Computed values

Crystal  Symmetry  Method  Result
diaboleite (H4Pb2CuO4Cl2)  -  SCAN  net spin moment 0.08 μB/atom
Cu4AgAl5  P4/mmm, No. 123  r2SCAN  bulk modulus K 120 GPa